Simulation summary

1. Na4Bi3VSe8 (space group R-3m, rhombohedral): r2SCAN + SOC magnetocrystalline anisotropy constant -0.097 MJ/m³, E_MAE -0.24 meV per magnetic atom
2. SrSnSe2 (space group Cm, monoclinic): HSE06 + SOC thermoelectric power of the undoped crystal along its second-best conducting axis at 300 K 149 μV/K
3. Ba3CaTa2O9 (space group P-3m1, trigonal): r2SCAN electron polaron effective mass 1.6 mₑ
4. La2MgTiO6 (space group P2_1/c, monoclinic), fluorine-on-oxygen substitution, at (0.33, 0.22, 0.04), Wyckoff 4e, for the growth condition that minimizes the defect's E_f: r2SCAN with HSE06 band edges (remark: further charges may be stable) E_f(q = 0, E_F = E_VBM) 0.63 eV
5. MgB9N (space group R-3m, rhombohedral), missing nitrogen atom: DD-RSH-CAM (remark: further charges may be stable) transition level ε(+/0) measured from the VBM 2.04 eV, transition level ε(+/0) measured down from the CBM 0.55 eV
6. Sr2Cu3O5 (space group Cmmm), Cu 2p core level, reference: copper, in space group 225: r2SCAN (remark: Divalent Cu's line probably comes out about 2 eV too low, so even the shift's sign may be wrong) binding energy below the valence band edge 931.63 eV, core-level binding energy shift -1.07 eV, screening contribution to the core-level shift -1.14 eV
7. Sc3CrS6 (space group R-3, rhombohedral): r2SCAN + SOC magnetocrystalline anisotropy constant 0.013 MJ/m³, E_MAE 0.016 meV per magnetic atom
8. Ba2Sn (space group Pnma, orthorhombic), native tin interstitial, in the growth regime where the defect forms most readily: r2SCAN with HSE06 band edges (remark: further charges may be stable) E_f(q = 0, E_F = E_VBM) 1.58 eV
9. Na2LaCeSn2 (space group P-6m2, hexagonal): r2SCAN DOS(E_F) (with SOC) 0.12 per eV per atom
10. SrSn3Se4 (space group Pm, monoclinic): r2SCAN + SOC (remark: The undoped crystal's own electrons and holes change the coefficient by 10 μV/K or more up to 10¹⁸ per cm³ at 900 K, and the second set's often at heavier doping and lower temperature too. Those values hang on the gap, and on giving electrons and holes the same relaxation time. r2SCAN usually makes a gap too narrow. HSE06 gives these bands a gap of 0.83 eV) electrical conductivity per relaxation time σ/τ of the undoped material in its most conductive direction at 300 K 2.6e-06 ×10¹⁸ per Ω m s, relaxation-time-normalized conductivity at 300 K (undoped, second-highest principal value) 2.2e-06 ×10¹⁸ per Ω m s
11. Y5AlGe2 (space group I4/mcm, tetragonal): r2SCAN Y–Ge nearest-neighbor distance 2.90 Å, Y–Al nearest-neighbor distance 3.28 Å
12. Sn2P2Se6 (space group P2_1/c, monoclinic): r2SCAN + SOC (remark: The undoped crystal's own electrons and holes change the coefficient by 10 μV/K or more up to 10¹⁸ per cm³ at 900 K, and the second set's often at heavier doping and lower temperature too. Those values hang on the gap, and on giving electrons and holes the same relaxation time. r2SCAN usually makes a gap too narrow. HSE06 gives these bands a gap of 1.67 eV) intrinsic carrier density at 600 K 3.4e+14 cm⁻³